First-principles data

nickel(II) selenide, (0001) thin film, about 8 Å thick, with S for the outermost Se; DFT (PBEsol); work function 5.1 eV
ScZr₃In₃ [P6₃/m], (0001)-oriented surface, 9.8 Å film; DFT (PBEsol); work function 4.1 eV